Simulation summary

[PBEsol+DMFT] MoIr8 in No. 139: maximum dynamically screened moment of a d shell in the paramagnetic state = 0.051 μB, largest instantaneous d-shell magnetic moment = 1.747 μB, mass enhancement factor = 1.007